Calculated properties

Within r²SCAN, a sheet of Pt2Se3Te (P21/m) (3 layers) is found to have a DOS near E_F (about ±0.2 eV) of 0.228 states/eV per atom.